DFT results

film of Pnma Ni2Si(001) on Pmmn Ag3Sn(001)
functional: r2SCAN+rVV10
work of separation: 2.53 J m⁻²
shortest nearest-neighbour distance across the interface: 2.57 Å
ΔΦ (Ni2Si relative to Ag3Sn): 0.311 eV

film of C2/m AlWO4(20-1) on P4_2/mnm GeO2(110)
functional: r2SCAN+rVV10
work of separation: 2.74 J m⁻²
shortest nearest-neighbour distance across the interface: 1.85 Å
interface dipole Δ: -0.791 eV

Y(0001) on CaF2(110) (fluorite structure)
functional: r2SCAN+rVV10
remark: this method failed a lab check: a work of adhesion's change between two substrates
work of separation: 0.850 J m⁻²
work of adhesion (limited to the metal's work of cohesion): 0.854 J m⁻²
contact angle: 107 °

Fm-3m PbS(100) on Pm-3m CsPbBr3(100)
functional: r2SCAN+rVV10
work of separation: 0.503 J m⁻²
shortest nearest-neighbour distance across the interface: 2.95 Å
interface dipole Δ: -0.456 eV

film of Fm-3m Ag(111) on P-1 Mg2V2O7(010)
functional: r2SCAN+rVV10
remark: this method failed a lab check: work of separation
work of separation: 0.530 J m⁻²

film of R-3m NaYS2(0001) on Fd-3m La2Zr2O7(110)
functional: r2SCAN+rVV10
work of separation: 0.663 J m⁻²
shortest nearest-neighbour distance across the interface: 2.25 Å
interface dipole Δ: -1.04 eV

film of R-3m KYS2(10-14) on Cmcm InPO4(112)
functional: r2SCAN+rVV10
work of separation: 0.717 J m⁻²
shortest nearest-neighbour distance across the interface: 2.14 Å
interface dipole Δ: -1.76 eV

film of Fm-3m CaF2(110) on P4_2/mnm Bi2MgO6(110)
functional: r2SCAN+rVV10
work of separation: 0.914 J m⁻²
shortest nearest-neighbour distance across the interface: 2.11 Å
interface dipole Δ: -2.07 eV

film of F-43m NiMnSb(110) on Fm-3m RbH(100), fit 3
functional: r2SCAN+rVV10
remark: this method failed a lab check: work of separation
work of separation: 0.713 J m⁻²

film of Fm-3m ScAs(100) on Im-3m W(110)
functional: r2SCAN+rVV10
work of separation: 2.79 J m⁻²
shortest nearest-neighbour distance across the interface: 2.55 Å
ΔΦ (ScAs relative to W): -0.608 eV

film of P4_2/nmc HfO2(100) on P4_2/mnm TiO2(110)
functional: r2SCAN+rVV10
work of separation: 1.47 J m⁻²
shortest nearest-neighbour distance across the interface: 1.73 Å
interface dipole Δ: -1.46 eV

film of P4/mmm MnGa(001) on Fm-3m TiN(100)
functional: r2SCAN+rVV10
work of separation: 1.94 J m⁻²
shortest nearest-neighbour distance across the interface: 2.04 Å